Computed values

When the reaction CH3CHCH2N(CH3)CH3* → CH3N(CH3)CH2CHCH2* + H* on Ni/Si-terminated NiSi(010) (axes b < a < c) is calculated with harmonic transition-state theory on rev-vdW-DF2 (remark: this method missed its lab check on barriers), the log10(k_1/s⁻¹), forward step, T = 200 °C is -1.7, the log10(k_1/s⁻¹), forward step, T = 300 °C is 0.9, the log10(k_1/s⁻¹), forward step, T = 400 °C is 2.7 and the log10 of the reverse rate constant in s⁻¹ at 300 °C, per site at unit coverages is -2.5.
When the reaction AlI3* → AlI2* + I* on Al-terminated θ-CuAl2(001) precovered with 2.2 acac per nm² (1.83 nm² cell, acac: acetylacetonate) is calculated with harmonic transition-state theory on rev-vdW-DF2 (remark: this method missed its lab check on clean surfaces' barriers; the layer rearranges into a higher form than its reference, and a lower one may exist; the layer has a lower arrangement that the search missed; the surface itself rearranges; may be too fast, as any rise to the separated fragments isn't counted), the log10(k_1/s⁻¹), forward step, T = 200 °C is 11.2, the log10(k_1/s⁻¹), forward step, T = 300 °C is 11.5 and the log10(k_1/s⁻¹), forward step, T = 400 °C is 11.7.
When Ir(acac)(CO)2(ads) → Ir(CO)2(ads) + acac(ads) on Ir(111) at a precoverage of 11.2 Al nm⁻² (1.61 nm² cell, acac: acetylacetonate) is calculated with harmonic transition-state theory on rev-vdW-DF2 (remark: this method missed its lab check on clean surfaces' barriers; the surface itself rearranges; a bond is so stretched that an adsorbate may be little more than its pieces; the layer rearranges into a higher form than its reference, and a lower one may exist; it may split as it lands; the search may have missed a lower arrangement of the layer; no saddle was found on the path; may be too fast, as any rise to the separated fragments isn't counted), the log10(k_1/s⁻¹), forward step, T = 200 °C is 12.6, the log10(k_1/s⁻¹), forward step, T = 300 °C is 12.8 and the log10(k_1/s⁻¹), forward step, T = 400 °C is 12.9.
When the reaction AlH(Cp)* → AlH* + (Cp)* on Al-terminated Ni2Al3(10-11) is calculated with harmonic transition-state theory on rev-vdW-DF2 (remark: this method missed its lab check on barriers), the log10(k_1/s⁻¹), forward step, T = 200 °C is 9.5, the log10(k_1/s⁻¹), forward step, T = 300 °C is 10.1, the log10(k_1/s⁻¹), forward step, T = 400 °C is 10.5 and the log10 of the reverse rate constant in s⁻¹ at 300 °C, per site at unit coverages is 4.5.
When the reaction SiH2I2* → SiH2I* + I* on Si-terminated PtSi(011) (axes b < a < c) precovered with 6.3 I per nm² (slab cell with a surface area of 1.58 nm²) is calculated with harmonic transition-state theory on RPBE//rev-vdW-DF2 (remark: the surface itself rearranges; the barrier may be too high, as the path starts above the reactants' lowest state; the layer rearranges into a higher form than its reference, and a lower one may exist; the reactant is unbound in this method, so this means little), the log10(k_1/s⁻¹), forward step, T = 200 °C is -17.1, the log10(k_1/s⁻¹), forward step, T = 300 °C is -12.0 and the log10(k_1/s⁻¹), forward step, T = 400 °C is -8.5.
When the reaction Cu(hfac)(cod)* + H* → Cu(cod)* + Hhfac* on Al/Cu-terminated η2-CuAl(001) (axes b < c < a) (Hhfac: hexafluoroacetylacetone (enol), cod: 1,5-cyclooctadiene, hfac: hexafluoroacetylacetonate) is calculated with harmonic transition-state theory on rev-vdW-DF2 (remark: this method missed its lab check on barriers; an adsorbed state has a lower form, perhaps behind a barrier; a lower path, on which other bonds change too, may exist; the path's real top is probably higher; probably too high; only an estimate, as no saddle converged), the lg(k_f/s⁻¹) at 200 °C, site-normalised, unit coverages is -0.3, the lg(k_f/s⁻¹) at 300 °C, site-normalised, unit coverages is 2.3 and the lg(k_f/s⁻¹) at 400 °C, site-normalised, unit coverages is 4.1.
We ran harmonic transition-state theory on optB88-vdW//rev-vdW-DF2 on the reaction Ti(N(CH3)2)2Cl2* → Ti(CH3NCH2)(N(CH3)2)Cl2* + H* on Al-terminated Al3Ti(110) precovered with 17.1 Al per nm² (1.4 nm² cell) (remark: the same calculation in rev-vdW-DF2 missed its lab check on clean surfaces' barriers; may be too fast, as any rise to the separated fragments isn't counted) and found that its log10(k_1/s⁻¹), forward step, T = 200 °C is 0.8, its log10(k_1/s⁻¹), forward step, T = 300 °C is 2.9, its log10(k_1/s⁻¹), forward step, T = 400 °C is 4.3 and its log10 of the reactive sticking probability at 300 °C is -7.5.
When the reaction Ti(CH3)Cl* → TiCl* + CH3* on Si/Ti-terminated C54-TiSi2(131) (axes a < b < c) is calculated with harmonic transition-state theory on optB88-vdW//rev-vdW-DF2 (remark: the same calculation in rev-vdW-DF2 missed its lab check on barriers; the surface itself rearranges), the log10(k_1/s⁻¹), forward step, T = 200 °C is 0.9, the log10(k_1/s⁻¹), forward step, T = 300 °C is 3.1, the log10(k_1/s⁻¹), forward step, T = 400 °C is 4.7 and the log10 of the reverse rate constant in s⁻¹ at 300 °C, per site at unit coverages is 10.9.
We ran harmonic transition-state theory on rev-vdW-DF2 on reaction of adsorbed Ru(acac)3 with adsorbed H to Ru(acac)2* + Hacac* on Ru(10-11) (Hacac: acetylacetone (enol), acac: acetylacetonate) (remark: this method missed its lab check on barriers; close to its periodic image, so may depend on the cell's size; the saddle is only one stage's, and another may be higher; the barrier may be far too high, as the path may not begin at the reactant's lowest pose; DFT didn't follow the whole path) and found that its lg(k_f/s⁻¹) at 200 °C, site-normalised, unit coverages is -2.8, its lg(k_f/s⁻¹) at 300 °C, site-normalised, unit coverages is 0.0, its lg(k_f/s⁻¹) at 400 °C, site-normalised, unit coverages is 2.0 and its log10 of the reverse rate constant in s⁻¹ at 300 °C, per site at unit coverages is 0.9.
We ran harmonic transition-state theory on RPBE//rev-vdW-DF2 on the reaction Ni(iPr-dad)2* → Ni(iPr-dad)* + iPr-dad* on Al/Ni-terminated NiAl(110) precovered with 4.9 C2H5 per nm² (1.64 nm² cell, iPr-dad: 1,4-diisopropyl-1,4-diazabutadiene) (remark: a lower path may have been missed; may be too fast, as any rise to the separated fragments isn't counted; the reactant is unbound in this method, so this means little) and found that its log10(k_1/s⁻¹), forward step, T = 200 °C is -12.0, its log10(k_1/s⁻¹), forward step, T = 300 °C is -7.5 and its log10(k_1/s⁻¹), forward step, T = 400 °C is -4.3.
When the reaction AlH(CH3)2* → Al(CH3)2* + H* on Al/Co-terminated CoAl(110) precovered with 3.3 CH2CHCH2 per nm² (0.91 nm² cell) is calculated with harmonic transition-state theory on optB88-vdW//rev-vdW-DF2 (remark: the same calculation in rev-vdW-DF2 missed its lab check on clean surfaces' barriers), the log10(k_1/s⁻¹), forward step, T = 200 °C is 11.2, the log10(k_1/s⁻¹), forward step, T = 300 °C is 11.5, the log10(k_1/s⁻¹), forward step, T = 400 °C is 11.8, the log10 of the reverse rate constant in s⁻¹ at 300 °C, per site at unit coverages is 8.9 and the decadic logarithm of the reactive sticking coefficient at 300 °C in the absence of blocking by the layer is 0.0.
When H loss from adsorbed SiH3CH3 to give SiH2CH3* and H* on the Co/Si termination of CoSi(100) after preadsorption of 6.8 CH3/nm² (slab cell with a surface area of 1.17 nm²) is calculated with harmonic transition-state theory on r²SCAN+rVV10//rev-vdW-DF2 (remark: the same calculation in rev-vdW-DF2 missed its lab check on clean surfaces' barriers; the layer rearranges into a higher form than its reference, and a lower one may exist; the slab's lower magnetic state isn't used), the log10(k_1/s⁻¹), forward step, T = 200 °C is 11.7, the log10(k_1/s⁻¹), forward step, T = 300 °C is 12.1, the log10(k_1/s⁻¹), forward step, T = 400 °C is 12.4 and the log10 of the reverse rate constant in s⁻¹ at 300 °C, per site at unit coverages is 9.1.
We ran harmonic transition-state theory on r²SCAN+rVV10//rev-vdW-DF2 on the reaction Mo(C6H6)(CO)3* → Mo(cyclo[CCHCHCHCHCH])(CO)3* + H* on the (110) surface of Mo precovered with 9.1 NH per square nanometre (slab cell with a surface area of 1.75 nm²) (remark: the same calculation in rev-vdW-DF2 missed its lab check on clean surfaces' barriers; the layer rearranges into a lower form than its reference; the barrier may be too high, as the path starts above the reactants' lowest state; counts from the reactant's rearranged layer; the top may be too high, as its layer is in a higher form than the reactant's; may be too fast, as any rise to the separated fragments isn't counted) and found that its log10(k_1/s⁻¹), forward step, T = 200 °C is -2.8, its log10(k_1/s⁻¹), forward step, T = 300 °C is 0.1 and its log10(k_1/s⁻¹), forward step, T = 400 °C is 2.2.
We ran harmonic transition-state theory on rev-vdW-DF2 on the reaction SiH3CH3* → CH3* + SiH3* on Ru/Si-terminated CsCl-type RuSi(110) precovered with 7.2 Cl per nm² (slab cell with a surface area of 0.97 nm²) (remark: this method missed its lab check on clean surfaces' barriers; the layer rearranges into a higher form than its reference, and a lower one may exist; the barrier may be too high, as the path starts above the reactants' lowest state; the surface itself rearranges) and found that its log10(k_1/s⁻¹), forward step, T = 200 °C is -3.3, its log10(k_1/s⁻¹), forward step, T = 300 °C is -0.5 and its log10(k_1/s⁻¹), forward step, T = 400 °C is 1.4.
When SiH4* scission to SiH3* + H* over Ni-terminated δ-phase Ni2Si (100) (lattice axes b < a < c) carrying 5.7 preadsorbed CO per nm² (slab cell with a surface area of 1.05 nm²) is calculated with harmonic transition-state theory on RPBE//rev-vdW-DF2 (remark: the layer rearranges into a higher form than its reference, and a lower one may exist; it may split as it lands; no saddle was found on the path), the log10(k_1/s⁻¹), forward step, T = 200 °C is 11.8, the log10(k_1/s⁻¹), forward step, T = 300 °C is 12.1 and the log10(k_1/s⁻¹), forward step, T = 400 °C is 12.3.
We ran harmonic transition-state theory on rev-vdW-DF2 on the reaction CH3OH* → CH2OH* + H* on Rh(111) precovered with 1.3 hfac per nm² (1.57 nm² cell, hfac: hexafluoroacetylacetonate) (remark: this method missed its lab check on clean surfaces' barriers) and found that its log10(k_1/s⁻¹), forward step, T = 200 °C is 5.8, its log10(k_1/s⁻¹), forward step, T = 300 °C is 7.0, its log10(k_1/s⁻¹), forward step, T = 400 °C is 7.9 and its log10 of the reverse rate constant in s⁻¹ at 300 °C, per site at unit coverages is 6.9.
We ran harmonic transition-state theory on RPBE//rev-vdW-DF2 on the bond-breaking step that turns adsorbed SiClF3 into adsorbed SiClF2 plus fluorine adatom on Co/Si-terminated CoSi2(110) (remark: DFT didn't follow the whole path; the reactant is unbound in this method, so this means little) and found that its log10(k_1/s⁻¹), forward step, T = 200 °C is -1.7, its log10(k_1/s⁻¹), forward step, T = 300 °C is 0.6 and its log10(k_1/s⁻¹), forward step, T = 400 °C is 2.2.
When the reaction CH3CO* → CH2CO* + H* on Al/Ru-terminated RuAl(110) is calculated with harmonic transition-state theory on RPBE//rev-vdW-DF2, the log10(k_1/s⁻¹), forward step, T = 200 °C is 7.7, the log10(k_1/s⁻¹), forward step, T = 300 °C is 8.6, the log10(k_1/s⁻¹), forward step, T = 400 °C is 9.2 and the log10 of the reverse rate constant in s⁻¹ at 300 °C, per site at unit coverages is 9.0.
When the reaction Al(CH3CH(CH2)CH3)2Br* → Al(CH3CH(CH2)CH3)2* + Br* on Al-terminated D023-ZrAl3(110) is calculated with harmonic transition-state theory on rev-vdW-DF2 (remark: this method missed its lab check on barriers; a lower path, on which other bonds change too, may exist), the log10(k_1/s⁻¹), forward step, T = 200 °C is 10.6, the log10(k_1/s⁻¹), forward step, T = 300 °C is 10.9, the log10(k_1/s⁻¹), forward step, T = 400 °C is 11.1, the log10 of the reverse rate constant in s⁻¹ at 300 °C, per site at unit coverages is 9.0 and the log10 of the reactive sticking probability at 300 °C is 0.0.
When SiF3CH3(ads) → SiF2CH3(ads) + F(ads) on HfSi(210) (Si termination, b < c < a setting) is calculated with harmonic transition-state theory on optB88-vdW//rev-vdW-DF2 (remark: the same calculation in rev-vdW-DF2 missed its lab check on barriers; DFT didn't follow the whole path), the log10(k_1/s⁻¹), forward step, T = 200 °C is 8.2, the log10(k_1/s⁻¹), forward step, T = 300 °C is 9.0, the log10(k_1/s⁻¹), forward step, T = 400 °C is 9.5, the log10 of the reverse rate constant in s⁻¹ at 300 °C, per site at unit coverages is 3.8 and the log10 of the reactive sticking probability at 300 °C is -1.7.
When the reaction TiCp2* + H* → Ti(Cp)* + CpH* on Si/Ti-terminated Ti5Si3(0001) is calculated with harmonic transition-state theory on optB88-vdW//rev-vdW-DF2 (remark: the same calculation in rev-vdW-DF2 missed its lab check on barriers; the program warned about an electronic state; the saddle is only one stage's, and another may be higher; a much lower path may exist; DFT didn't follow the whole path), the lg(k_f/s⁻¹) at 200 °C, site-normalised, unit coverages is -11.3, the lg(k_f/s⁻¹) at 300 °C, site-normalised, unit coverages is -7.1, the lg(k_f/s⁻¹) at 400 °C, site-normalised, unit coverages is -4.1 and the log10 of the reverse rate constant in s⁻¹ at 300 °C, per site at unit coverages is 4.6.
When MoO(OH)* + H* → MoO* + H2O* on the Si-terminated (10-11) surface of hexagonal MoSi2 is calculated with harmonic transition-state theory on optB88-vdW//rev-vdW-DF2 (remark: the same calculation in rev-vdW-DF2 missed its lab check on barriers; the saddle is only one stage's, and another may be higher; the barrier may be far too high, as the path may not begin at the reactant's lowest pose; DFT didn't follow the whole path), the lg(k_f/s⁻¹) at 200 °C, site-normalised, unit coverages is -8.0, the lg(k_f/s⁻¹) at 300 °C, site-normalised, unit coverages is -4.2, the lg(k_f/s⁻¹) at 400 °C, site-normalised, unit coverages is -1.6 and the log10 of the reverse rate constant in s⁻¹ at 300 °C, per site at unit coverages is 8.8.
When the reaction MoCl5* → MoCl4* + Cl* on Si-terminated Mo3Si(110) precovered with 3.0 N(CH3)2 per nm² (slab cell with a surface area of 1.35 nm²) is calculated with harmonic transition-state theory on rev-vdW-DF2 (remark: this method missed its lab check on clean surfaces' barriers; the layer rearranges into a higher form than its reference, and a lower one may exist; may be too fast, as any rise to the separated fragments isn't counted), the log10(k_1/s⁻¹), forward step, T = 200 °C is 10.8, the log10(k_1/s⁻¹), forward step, T = 300 °C is 11.2, the log10(k_1/s⁻¹), forward step, T = 400 °C is 11.4 and the decadic logarithm of the reactive sticking coefficient at 300 °C in the absence of blocking by the layer is 0.0.
When the reaction Hf(N(CH3)2)2(NH3)* → Hf(HN(CH3)2)(N(CH3)2)(NH2)* on Hf/N-terminated HfN(100) is calculated with harmonic transition-state theory on optB88-vdW//rev-vdW-DF2 (remark: the same calculation in rev-vdW-DF2 missed its lab check on barriers; further bonds break past the saddle), the log10(k_1/s⁻¹), forward step, T = 200 °C is 2.9, the log10(k_1/s⁻¹), forward step, T = 300 °C is 4.5, the log10(k_1/s⁻¹), forward step, T = 400 °C is 5.7 and the decadic logarithm of the backward rate coefficient in s⁻¹ at 300 °C is 4.8.